Computed values

With HSE06-D3(BJ)//r²SCAN+rVV10, we obtain for the etch step (*O)3SiF + HBr(g) → (*O)2SiBrF + *OH (HBr breaking the Si-O back bond) on amorphous SiO2 with 4.1 OH per nm² (at the Si that starts bonded to F at 1.56, O at 1.61, O at 1.62 and O at 1.63 Å, whose 1.63 Å bond breaks, 1.45 nm² cell) (remark: not checked against measurements; one patch of a glass that a learned potential made; one site of one small amorphous model; the surface is metastable, as it has a lower form) an adsorption energy before reaction (negative if bound) of -0.60 eV, a reaction energy (from the separated reactants to the product) of -0.92 eV and a reaction energy (from the separated reactants to the product, at the best site found) of -1.00 eV. With ωB97M-V//r²SCAN+rVV10, we obtain for the reaction Ti* + 2 BF3(g) → [2 B in Ti's place, with 2 F adsorbed]* + TiF4(g) at a top Ti atom (originally bonded to 5 O) on bare anatase TiO<sub>2</sub>(101) (1.55 nm² cell) (remark: not checked against measurements) a reaction energy of the conversion of -0.39 eV. Calculations on substitutional In on the Si site 3.5 Å below the Ni-terminated δ-Ni<sub>2</sub>Si(100) surface (axes b < a < c) with rev-vdW-DF2 yield a height of In above the clean surface's top atoms of -3.46 Å, a displacement of In from the lattice site of 0.07 Å, a distance from In to the nearest Ni of 2.45 Å, a Bader charge of In of 0.43 e and a largest displacement of a host atom of 0.31 Å. With r²SCAN ΔSCF, we obtain for an O atom (neighbours Ga at 1.82 Å (which has 4 O), Ga at 1.93 Å (5 O), In at 2.20 Å (5 O)) in In-Ga-O in the amorphous phase (In:Ga at. ratio 1:1) (defect-free, quenched sample 2) (remark: not checked against measurements; a learned potential made the glass) a core-level O 1s binding-energy shift (relative to its element's mean in the defect-free film) of -0.03 eV. Calculations on Cr on Al's site in alpha-Al2O3 (space group R-3c) (in its lowest form at each charge) with DD-r²SCAN (remark: not checked against measurements) yield a relaxation volume (charge +1, Fermi level at the valence band top) of 1.9 Å³ and a relaxation volume (charge +1, Fermi level at the conduction band bottom) of 9.9 Å³. Calculations on O-site B in rock-salt MgO (charge +3, B relaxed off the site, like an interstitial beside a vacancy, no free-carrier scattering) with r²SCAN + T-matrix and Boltzmann transport (remark: this method missed its lab check on dopants that give free carriers; the defect's scattering is probably a little low) yield a lattice thermal conductivity at 300 K (1e17 defects/cm³) of 53.7 W/(m K), a lattice thermal conductivity at 300 K (1e18 defects/cm³) of 53.4 W/(m K), a lattice thermal conductivity at 300 K (1e19 defects/cm³) of 50.3 W/(m K), a lattice thermal conductivity at 300 K (1e20 defects/cm³) of 34.7 W/(m K) and a lattice thermal conductivity at 300 K (1e21 defects/cm³) of 14.5 W/(m K). With optB88-vdW//rev-vdW-DF2, we obtain for the reaction CH3C(C)CHC* + O* → CH2C(C)CHC* + OH* on Ru(0001) (remark: the same calculation in rev-vdW-DF2 missed its lab check) an activation barrier from the separately adsorbed reactants of 1.50 eV. With HSE06, we obtain for oxygen vacancy near the a-Al<sub>2</sub>O<sub>3</sub>/a-InGaZn<sub>4</sub>O<sub>7</sub> interface (0.2 Å into the amorphous InGaZn4O7 from interface 2, total charge 0, reaction: the O vacancy + H2 → 2 H on its cations) (remark: one path at one site in one model; an end point may not be fully relaxed; the path dips below its end; not checked against measurements) an energy of the final state relative to the neutral site alone and H2 in the gas of 0.37 eV.